When the (1 1 0) surface plane of orthorhombic BiLaO2Te (Cmcm) is calculated with r²SCAN, the surface formation energy is 0.5 J m⁻².
When hexagonal Mo5Sc4C9 (P-6m2) is calculated with r²SCAN, the G is 174 GPa and the Young's modulus of elasticity is 427 GPa.
We ran r²SCAN on trigonal ZrHf2C3 (P-3m1) and found that its ρ(300 K) for 8 nm × 8 nm wire from r2SCAN is 51.9 uOhm cm.
We ran HSE06, on the structure from r²SCAN+rVV10 on monoclinic MoNb2O8 (P21) and found that its high-frequency dielectric constant (HSE06) is 5.31.
We ran HSEsol on Tl2Si2O5 (Pbcn) and found that its calculated electronic band gap is 2.9 eV.
We ran r²SCAN on TlAcO3 (P21/m) and found that its G is 33 GPa and its Young's modulus of elasticity is 87 GPa.
We ran r²SCAN on tetragonal Ga9Zn3O16 (P-4m2) and found that its heat of formation is -2.0 eV per atom.
When trigonal Al2KGeAs (P3m1) (temperature: 300) is calculated with Boltzmann equation in PET-MAD, on a structure that the potential relaxed and DFT didn't, the relative coherence contribution to the lattice thermal conductivity at 300 K (BTE, machine-learned potential) is 1.49 %, the proportion of heat-carrying phonon scattering due to 4-phonon interactions at 300 K (Peierls-Boltzmann equation, machine-learning force field) is 14.1 %, the phonon MFP at 50% of cumulative κL at 300 K from the Boltzmann transport equation with an MLIP is 29.1 nm, the κph(300 K) along a from Boltzmann transport with a machine-learned force field is 7.29 W/m-K, the bb component of the lattice thermal conductivity tensor at 300 K (BTE with MLIP force constants) is 7.29 W/m-K and the lattice contribution to the c-axis thermal conductivity at 300 K from Boltzmann transport theory with a machine learning potential (MLP) is 2.39 W/m-K.
We ran r²SCAN+U on MgSi(BO3)2 (R-3) and found that its atomic volume is 8 Å³/atom.
When cubic TmS (Fm-3m) is calculated with r²SCAN, the heat of formation is -2.2 eV per atom.
We ran PBEsol on tetragonal Mn2ThGe2 (I4/mmm) and found that its electron-phonon resistivity at 300 K along the direction of highest conductivity is 63.25 uOhm cm, its magnitude of the mean phonon-limited current spin polarization is 0.00 % and its maximum current spin polarization in any direction (electron–phonon scattering only) is 0.00 %.
We ran r²SCAN on trigonal Nb3C2N (P-3m1) and found that its total magnetic moment per atom is 0.0 μ_B/atom.
We ran r²SCAN on delafossite ScAgO2 (R-3m) and found that its calculated smallest valence-to-conduction band separation at the same k-point is 3.25 eV.
When RbYHf2O6 (P2/m) is calculated with r²SCAN0, the total magnetic moment per atom is 0.0 μ_B/atom.
When the (0 1 0) surface plane of orthorhombic NiNb2 (Fmmm) (no spin) is calculated with r²SCAN, the surface formation energy is 2.3 J m⁻².
We ran r²SCAN on AgNi4O5 (C2/m) and found that its heat of formation is -0.9 eV per atom.